Simulation summary

crystal & case & theory & remark & result \\
\hline
WO3 (amorphous) & reaction W-O + H2S → W-SH + H-O of one molecule with one W-O bond, mean of representative bonds, n = 3 & rev-vdW-DF2 on r2SCAN+rVV10 geometries & barely checked against measurements; a learned potential made the glass; its cells are open ones, with large voids; probably about 0.2 eV too low, to judge by coupled cluster on molecules; the search is unsure in glasses with a metal; at some sites the attacked bond doesn't fully break; at some sites a higher saddle may lie on the way & E(TS) − E(free molecule) − E(empty glass) 0.64 eV \\
4H-silicon carbide & germanium substitutional on silicon paired with an aluminum substitutional on silicon (Ge_Si–Al_Si), 4H host, 0 charge state, spin-1/2 center on two hexagonal Si sites, symmetry close to C1 & r2SCAN on HSE06 geometries & probably depends on the cell's size & total aluminum spin population 0.02 electrons; total carbon spin population 0.96 electrons; total germanium spin population 0.01 electrons; total silicon spin population 0.02 electrons \\
a single V adatom on Mo(100) & - & r2SCAN+rVV10 & this method missed its lab check on barriers; the slab's magnetism may be an artefact & adatom migration barrier for hopping in the most favourable direction 0.860 eV \\
amorphous indium gallium zinc oxide with an atomic ratio of In:Ga:Zn = 10:1:1 & O atom (bonded to 3 In and 1 Ga at 1.86 to 2.28 Å), pristine, quenched model 7 & r2SCAN & such values missed their lab check; a learned potential made the glass & electric quadrupole coupling constant C_Q of the O-17 nucleus -2.30 MHz; EFG tensor asymmetry 0.74 \\
heavily doped AlP (F-43m) with 3.12% substitution of P by O ([O] = 7.6×10²⁰ cm⁻³) & periodically repeated neutral impurity with 3m point symmetry, at the pure host's r2SCAN lattice constants, SOC not included & TASK on r2SCAN geometries & not checked against measurements & projection of the CBM state onto O 1.2 %; difference in conduction band edge energy between spin channels (minority minus majority) -0.061 eV \\
Ga-doped wurtzite CdSe (P6₃mc) with Ga on 2.78% of the Cd sites (4.9×10²⁰ cm⁻³) & non-SOC calculation, ordered array of charge-neutral dopants, undoped r2SCAN+rVV10 cell parameters & r2SCAN & the same calculation in HSE06 missed its lab check & Burstein–Moss shift ΔE_BM (undoped host, rigid bands, same electron concentration) 1.240 eV; electron effective mass from the plasma frequency (undoped host, rigid bands, same n) 0.333 m₀; unscreened Drude plasma frequency of the pure host with equivalent rigid-band electron doping 1.42 eV \\
gaseous NiHCl & name: chlorohydridonickel & binary-encounter-Bethe (BEB) theory on G0W0 levels//ωB97X-D3(BJ) & not checked against measurements & σ_max (total electron-impact ionization) 7.10 Å²; electron energy E_max at peak ionization cross section 83 eV \\
amorphous indium gallium zinc oxide with an atomic ratio of In:Ga:Zn = 1:2:1 & Ga atom (bonded to 6 O at 1.92 to 2.16 Å), pristine, quenched model 8 & HSE06 on r2SCAN geometries & such values missed their lab check; a learned potential made the glass & ⁷¹Ga quadrupolar coupling constant C_Q -8.8 MHz \\
otherwise H-passivated Si(001)-2×1 surface with rebonded SB steps & reaction SiH2Cl2(g) → SiH2Cl* + Cl* (dissociative adsorption) at two neighbouring rebonded atoms at a step's foot (bare Si and bare Si), in-plane supercell area 4.73 nm² & transition-state theory on rev-vdW-DF2//r2SCAN+rVV10 & r2SCAN+rVV10 missed its lab check on barriers; a lower path may exist & log10 of the number of barrier crossings per second per free site from the gas at 1 Torr, 400 °C 4.0; log10 of the number of barrier crossings per second per free site from the gas at 1 Torr, 600 °C 3.4; log10 of the number of barrier crossings per second per free site from the gas at 1 Torr, 800 °C 3.2; log10 of the number of barrier crossings per second per free site from the gas at 1 Torr, 1000 °C 3.0 \\
ferroelectric Pca2_1 Hf0.5Zr0.5O2(001) film sandwiched between W(110) electrodes under short-circuit conditions & 8 cation planes thick, ordered alloy, bcc W strained to fit the film, abrupt single-domain model, polarization counted from cubic fluorite, with Ta in place of all the outermost cations and 1/2 O added for each outermost cation at its top interface, polarized toward the top interface & PBEsol with a finer k-mesh on r2SCAN+rVV10 geometries & the same calculation in HSE06 missed its lab check & n-type Schottky barrier with polarisation pointing towards the interface 1.09 eV \\
reaction TaH2(NH2)Cp2* → TaH2Cp2* + NH2* on N-terminated ε-TaN(10-11) & - & harmonic transition-state theory on rev-vdW-DF2 & this method missed its lab check on barriers; the barrier may be too low, as DFT didn't follow the whole path & base-10 logarithm of the forward reaction rate constant in s⁻¹ at 200 °C 2.4; base-10 logarithm of the forward reaction rate constant in s⁻¹ at 300 °C 4.4; base-10 logarithm of the forward reaction rate constant in s⁻¹ at 400 °C 5.8 \\
wurtzite ZnO(0001) surface bearing 5.6 bridging OH groups per nm² & etch step *Zn + *OH + HF(g) + NH3(g) → *Zn-F + H2O(g) + NH3(g) (HF turning OH into H2O, with NH3 as the proton's relay), A_cell = 1.08 nm² & HSE06-D3(BJ)//r2SCAN+rVV10 & not checked against measurements; a better way to the gas may need less; a higher saddle may lie on the way; a lower path may exist; the polar slab has an unscreened field; the saddle covers only a later part of the step & overall energy barrier (largest increase from any state to a subsequent one, including desorption) 1.93 eV \\